First-principles data

strontium tungstate (Ia-3d, no. 230), temperature: 150 by r²SCAN+U → Γ_4ph/Γ_total of heat-carrying phonons at 150 K (r2SCAN+U, BTE) 5.5 %